Computed values

Compound, Symmetry, Theory, Width of hyperbolic range [eV], Mean interband ε2 from 800 to 2500 nm
Ba5Au6, "Cmmm, No. 65", r²SCAN, 0.00, 18